Simulation summary

At the r2SCAN level, hexagonal Mo3NaTe3 in P63/m, hexagonal shows a volume of 25.2 Å^3/atom.
According to r2SCAN+rVV10, orthorhombic In2O5Ti in Pnma, orthorhombic has a formation energy per atom of -2.46 eV/atom.
According to r2SCAN, rhombohedral Ba2CuPt in R3m, rhombohedral has a modulus of elasticity in shear of 7 GPa and a Young's modulus (Y) of 18 GPa.
At the PBEsol level, hexagonal Ge2V in P6222, hexagonal shows a formation energy per atom of -0.27 eV/atom.
At the r2SCAN level, trigonal CaO6PtTe in P312, trigonal shows a formation energy per atom of -1.57 eV/atom.
At the r2SCAN level, VCoSb in F-43m shows a largest site-resolved magnetic moment of 1.56 μ_B, a μ_0M of 0.24 T and a spin polarization ratio at the Fermi energy (absolute value) of 100 %. As measured, VCoSb (F-43m) has a saturation moment per atom of 0.06 μB (C1_b half-Heusler).
At the the study of adsorption in BEEF-vdW (on RPBE's structures) level, the (031) surface of Sc3Se in Pnma (slab: large) shows a Bayesian error estimate σ for the adsorption energy of oxygen (BEEF-vdW) of 0.39 eV.
At the r2SCAN+rVV10 level, the monoclinic C12F10N2(201) surface in C2/c, monoclinic shows a specific surface energy of 0.13 J/m².
At the r2SCAN+rVV10 level, hexagonal Na2Te2 in P63/mmc, hexagonal shows a volume of 31.3 Å^3/atom.
According to r2SCAN+rVV10, a neutral Bi vacancy in CsBi5Te8 in C2/m has a change in total cell magnetization due to one vacancy of 1 μ_B.
According to r2SCAN, against HSE06's band edges, molybdenum substituting for silicon (Mo_{Si}) in δ′-O3SiSr has an E_C − E_D of 2.61 eV, an acceptor charge transition level referenced to the VBM of 4.66 eV and an ionization energy of the deepest defect level, measured from the nearer band edge of 2.61 eV.
At the r2SCANh level, cubic BiMgPt in F-43m, cubic shows a volume of 22.3 Å^3/atom.